[HSE06 on r2SCAN+rVV10 geometries] polar orthorhombic (Pca21) ZrO2 with Ga on 12.5% of the cation sites and compensating vacancies on 3.12% of the O sites, fully relaxed Zr28Ga4O62 supercell, one special quasi-random structure (remark: not checked against measurements; the polar phase is strongly distorted): computed bandgap energy (counting any defect levels) = 5.39 eV
[CCSD(T)//ωB97X-D3(BJ)] the gas-phase dissociative ionization e⁻ + Si(NMe2)(OH) → Si(NMe2)⁺ + OH + 2 e⁻ (remark: not checked against measurements): minimum energy thermochemically required for the reaction at 0 K = 11.54 eV
[r2SCAN molecular dynamics] SiO2, primary Si recoil, α-quartz structure, bonded to 4 O, 180-atom cell at 0 K, kicked about 3° off the line of one of its bonds, away from that neighbour, 66° from pointing at a bonded neighbour, 68° from the c axis, on a line that passes 1.4 Å from the Si atom 4.7 Å ahead (remark: this method missed its lab check in oxides): threshold displacement energy for any permanent damage = 37.4 eV, displacement threshold Td for generating any Frenkel pair = 37.4 eV
[RPBE//r2SCAN+rVV10] HfF4(100) facet, reaction Hf* + 4 F* + 2 pyridine(g) → Hf vacancy + HfF4(py)2(g) (py = pyridine) at a top Hf atom (originally bonded to 6 F), 1.52 nm² surface cell (remark: not checked against measurements): ΔE_overall per atom removed = -0.37 eV
[HSE] gadolinium- and titanium-doped Pca2_1 ZrO2 with the two dopants on 12.5% and 6.25% of the cation sites respectively and 3.12% of the O sites vacant for charge compensation, zero stress, single Zr26Gd4Ti2O62 SQS, single domain, axis 1 ∥ long axis, axis 3 ∥ P (fluorite reference) (remark: not checked against measurements; the polar phase is strongly distorted): elastic constant C11 = 333 GPa, elastic constant C22 = 381 GPa, elastic constant C33 = 382 GPa, elastic constant C23 = 125 GPa, elastic constant C13 = 101 GPa, elastic constant C12 = 130 GPa
[DD-PBE0] O2 interstitial in amorphous In-Ga oxide with a cation ratio of In:Ga = 2:1, site next to a void, relaxing at q = 0 to triplet O2 with no O–metal bonds (remark: a learned potential made the glass; not checked against measurements, and a related check on crystals missed; one site in one model): charge-state transition level (0/2-) under the CBM = 0.38 eV, charge-state transition level (0/-) under the CBM = 0.76 eV, charge-state transition level (-/2-) under the CBM = 0.01 eV
[r²SCAN] fluorine incorporated in place of oxygen in an amorphous oxide of In, Ga and Zn in the atomic ratio 2:1:2, on a threefold O site with Ga (1.82, 1.85 Å) and Zn (1.98 Å) neighbors in the defect-free host, Fermi energy at the conduction band edge, with respect to ½F2 and ½O2 (remark: a learned potential made the glass; not checked against measurements; one site in one model; in a larger cell the conduction band may take its electrons; includes a lasting rearrangement of the glass): charged-state formation energy (q = -1) = 1.28 eV
[PBE0-D3(BJ)//ωB97X-D3(BJ)] the gas-phase dissociative ionization e⁻ + nPrCHO → CH2CH2CHO + CH3⁺ + 2 e⁻, parent molecule: butanal: minimum energy thermochemically required for the reaction at 0 K = 13.66 eV
[rev-vdW-DF2] Si2H6 adsorbed on Ru(0001) precovered with 1 ML H in fcc hollows, associative (non-dissociative) adsorption at 0.99 nm⁻² (remark: not checked against measurements): binding energy to the surface (negative if bound) = -0.29 eV
[GGA-PBEsol] beryllium- and silicon-codoped wurtzite AlN, with 4.17% and 4.17% of cation sites occupied, respectively, fully relaxed Al44Be2Si2N48 supercell, one special quasi-random structure: ε11^S (static, ⊥ c) = 8.43, static k value along c at fixed strain = 9.99
[optB88-vdW//rev-vdW-DF2] the reaction SiCl2I* → SiCl2* + I* on Co/Si-terminated CoSi(100) (remark: the same calculation in rev-vdW-DF2 missed its lab check; the top lies below the separated reactants or products): barrier height from the adsorbed reactant to the transition state = 0.11 eV
[r2SCAN+rVV10] clean NiSi(010) surface (indexed in Pnma with b as the shortest axis), O atom (in C5CrO5; bonded to C; one of 4 alike) of reacted Cr(CO)6 (split into C5CrO5 (on Ni and Si) and CO (on Ni)), θ = 0.89 nm⁻² (remark: the thin slab distorts; the surface is metastable, as it has a lower form; other products may be lower): bonded O–C distance = 1.15 Å, perpendicular height above the outermost heavy atom of the adsorbate-free substrate = 3.1 Å
[a collision-limit estimate on CCSD(T)//PBE0-D3(BJ)] gas-phase reaction ScCl2Br → ScCl2 + Br (remark: not checked against measurements): upper-limit estimate of log10(k∞ / s⁻¹) at T = 200 °C = -31.8, upper-limit estimate of log10(k∞ / s⁻¹) at T = 300 °C = -23.3, upper-limit estimate of log10(k∞ / s⁻¹) at T = 400 °C = -17.4
[r2SCAN + a Boltzmann size-effect model] tetragonal Mg (I4/mmm, tetragonal), J ⟂ [1-11] within the (110) surface plane, single crystal, Fuchs-Sondheimer-type diffuse surfaces with p = 0 (remark: in this method it relaxed into a higher symmetry; the lattice has imaginary phonons at 295 K in one or more functionals): ρ_film (5 nm, 295 K) = 10.1 micro-ohm cm, ρ_film (10 nm, 295 K) = 7.15 micro-ohm cm, ρ_film (20 nm, 295 K) = 5.36 micro-ohm cm
[one-shot HSE06 on r2SCAN+rVV10 orbitals and geometries] slab model of the monoclinic Hf0.5Zr0.5O2 (001) surface (P21/c, free-standing, 8 cation layers), alternating planes of hafnium and zirconium, lateral lattice allowed to relax, areas as originally cut, pristine surfaces (remark: not checked against measurements; the k-mesh can miss a band edge): surface ionization potential on the side where the vacuum level lies higher = 8.44 eV, ionization energy of the surface with the lower vacuum level = 8.26 eV, electron affinity of the surface with the higher vacuum level = 3.15 eV, electron affinity χ at the face with the lower vacuum level = 2.97 eV, computed bandgap energy (counting any surface states) = 5.29 eV
[r2SCAN+rVV10//rev-vdW-DF2] the reaction SiHN(CH3)2* → SiN(CH3)2* + H* on Ni-terminated δ-Ni2Si(100) (axes b < a < c) (remark: the same calculation in rev-vdW-DF2 missed its lab check): barrier height from the adsorbed reactant to the transition state = 0.32 eV